First-principles data

- MoNiRu [P6̄m2]: r²SCAN volume per atom 13.4 A^3/atom
- SnGe₇C₄ [P3m1], +0.5% uniaxial strain along [11-20]: PET-MAD-S 1.6 (machine-learned potential) volume per atom 15.9 A^3/atom